1. (100) La₃Cu surface (Imm2), 7.2 Å thick: HSE06 N(E) within ~0.2 eV of EF 0.781 states/eV per atom
2. (100) Sc₄RuCo surface (I422), 9.4 Å thick: r2SCAN N(E) within ~0.2 eV of EF 0.810 states/eV per atom
3. (100) UAs₂ surface (P4/nmm), 7.8 Å thick: LDA N(E) within ~0.2 eV of EF 1.998 states/eV per atom, spin polarization near the Fermi level 81.80 %, largest local spin magnetic moment μ_spin 1.310 μB
4. (0001) MgAg₃Zn₃ surface (P6₃/m), 9.0 Å thick: r2SCAN+D4 N(E) within ~0.2 eV of EF 0.381 states/eV per atom